First-principles data

the gas-phase ion-pair formation e⁻ + ZnEtBr → ZnEt⁺ + Br⁻ + e⁻ | PBE0-D3(BJ)//ωB97X-D3(BJ) (remark: not checked against measurements) | thermodynamic threshold (T = 0 K): 7.76 eV
Cl⁻ production by DEA to gas-phase TaCl4(OCH2CF3) with TaCl3(OCH2CF3) as the neutral fragment | B2GP-PLYP-D3(BJ)//ωB97X-D3(BJ) (remark: not checked against measurements) | thermodynamic threshold (T = 0 K): 0.47 eV
the gas-phase dissociative ionization e⁻ + TaCl4(O2CH) → TaCl4 + O2CH⁺ (rearranged) + 2 e⁻ | ωB97M-V//ωB97X-D3(BJ) (remark: not checked against measurements) | thermodynamic threshold (T = 0 K): 11.66 eV
gas-phase dissociative electron attachment e⁻ + SiEtF2 → SiEtF⁻ + F | B2GP-PLYP-D3(BJ)//ωB97X-D3(BJ) (remark: not checked against measurements) | thermodynamic threshold (T = 0 K): 4.81 eV
e + RhOCl → O + RhCl+ + 2e (dissociative ionization, gas phase) | CCSD(T)//ωB97X-D3(BJ) (remark: not checked against measurements; some of this molecule's thresholds have a large triples correction) | thermodynamic threshold (T = 0 K): 12.91 eV
gas-phase dissociative ionization e⁻ + HfCpCl3 → HfCpCl2 + Cl⁺ + 2 e⁻ | ωB97M-V//ωB97X-D3(BJ) (remark: not checked against measurements) | thermodynamic threshold (T = 0 K): 18.04 eV
e + MoOCl2 → O + MoCl2+ + 2e (dissociative ionization, gas phase) | CCSD(T)//ωB97X-D3(BJ) (remark: not checked against measurements; some of this molecule's thresholds have a large triples correction) | thermodynamic threshold (T = 0 K): 15.41 eV
the gas-phase dissociative electron attachment e⁻ + GeCp2 → GeCp + Cp⁻ | PBE0-D3(BJ)//ωB97X-D3(BJ) (remark: not checked against measurements) | thermodynamic threshold (T = 0 K): 1.01 eV
gas-phase DEA reaction SbHCl + e⁻ → SbH⁻ + Cl | r2SCAN-D4//ωB97X-D3(BJ) (remark: not checked against measurements) | thermodynamic threshold (T = 0 K): 1.95 eV
gas-phase ion-pair formation e⁻ + GeMe2Cl2 → GeMeCl2⁻ + CH3⁺ + e⁻ | r2SCAN-D4//ωB97X-D3(BJ) (remark: not checked against measurements) | thermodynamic threshold (T = 0 K): 10.48 eV
gas-phase dissociative ionization e⁻ + SnMe3(OH) → SnMe2(OH) + CH3⁺ + 2 e⁻ | r2SCAN-D4//ωB97X-D3(BJ) (remark: not checked against measurements) | thermodynamic threshold (T = 0 K): 12.77 eV
dissociative electron capture by gaseous ReO2(NH2) to form the ReO2⁻ anion and neutral NH2 | r2SCAN-D4//ωB97X-D3(BJ) (remark: not checked against measurements) | thermodynamic threshold (T = 0 K): 2.30 eV